First-principles data

We ran r2SCAN on neutral v(N) (site 4 of 6) in Cr3HfTi2N6 (space group P3m1) (supercell size: 48 atoms, reference: pure elements) and found that its ΔE_f is 2.82 eV.

When a neutral Ga vacancy (site 1 of 4) in In3Ga5P2As6 (space group C2) (32-atom cell, from the pure elements) is calculated with PET-OMat-S (machine-learned potential), the ΔE_f is 3.16 eV.

When neutral v(O) (3-fold site) in K4Hf5O12 (space group P-3m1) (supercell size: 42 atoms, reference: pure elements) is calculated with r2SCAN+D3(BJ), the ΔE_f is 6.82 eV.

We ran PBEsol on neutral Rh(i) in LaRhAl11 (space group P-1) (supercell size: 26 atoms, reference: pure elements) and found that its ΔE_f is -0.56 eV.

We ran PBEsol on neutral v(Cl) in MnN4H8Cl2 (space group C2/m) (supercell size: 45 atoms, reference: pure elements) and found that its ΔE_f is 3.97 eV.

We ran r2SCAN on a neutral S vacancy (site 1 of 3) in a sheet of PtNb2S6 (27-atom cell, from the pure elements) and found that its ΔE_f is 2.62 eV.

We ran r2SCAN+D3(BJ)-ATM on neutral v(Zn) (next to 4 Se) in Cd2Zn2SSe3 (space group P3m1) (supercell size: 32 atoms, reference: pure elements) and found that its ΔE_f is 3.78 eV.

When neutral v(La) in LaRhAl5 (space group P4/mmm) (supercell size: 28 atoms, reference: pure elements) is calculated with r2SCAN (remark: doubtful), the ΔE_f is 3.33 eV.